Simulation summary

crystal  system  functional  remark  result
NH$_{2}$/NH-terminated β-Si$_{3}$N$_{4}$(0001) (6.0 NH$_{2}$ nm⁻², 6.0 NH nm⁻²)  band of the skeletal bend at Si bonded to C, N and two O (mixed with the skeletal bend at C bonded to two C and Si; skeletal bend at CH bonded to two C; the 2nd highest in wavenumber of 3 such; one mode per cell) at the reacting site after the step N-H* + SiPh(OMe)3 → N-SiPh(OMe)2* + MeOH, lateral cell size 1.5 nm²  rev-vdW-DF2  such values missed their lab check in r2SCAN+rVV10; the product may have lower forms; less sure, as it couples to atoms that were held  band position (harmonic approximation) 481 1/cm
added helium atom in amorphous Ti$_{42}$Si$_{8}$N$_{50}$  in one cell, at the most stable site, with nearby atoms Ti 2.34, N 2.52, N 2.80 Å away, without zero-point energy  DFT-r2SCAN  not checked against measurements; a cell of the glass isn't fully settled; a most stable site has a host atom moved to another place, and a lower one may have been missed; a learned potential made the glass  insertion energy at the most favourable site per atom, with respect to He gas 0.47 eV
a-In–Ga–Zn–O with cation ratio In:Ga:Zn = 1:1:2  Ga atom (bonded to 4 O; 3.84 Å from the defect) at interstitial H (charge -1; as a hydroxyl; nearest metals Zn at 2.5 Å, Zn at 2.6 Å, Ga at 2.7 Å, In at 2.9 Å and Zn at 3.0 Å)  DFT-r2SCAN  not checked against measurements; a learned potential made the glass; metals trap two of the electrons, and in HSE06 such forms are almost never as stable as charge +1; includes a lasting rearrangement of the glass; without the cell's charged background, about 0.2 eV higher per unit of positive charge; with the core hole its sign may differ  Ga 1s XPS binding energy shift (initial-state approximation) referenced to the mean of all Ga sites in the defect-free film 0.08 eV; ΔE$_{B}$(Ga 1s, initial state) with respect to the same site in the defect-free cell -0.05 eV
bare W(110)  surface W atom (bonded to 10 W, and to 2 C and Co of the adsorbate; 0.1 Å below the adsorbate-free surface's top heavy atom) beside intact adsorbed CoCp(CO)2, coverage 0.88 per nm²  r2SCAN on r2SCAN+rVV10 geometries  at best metastable, as a reacted form is lower  atoms-in-molecules (AIM) charge on W in the ground state 0.40 e; final-state partial charge on W from Bader analysis, including the charge of the core hole -0.18 e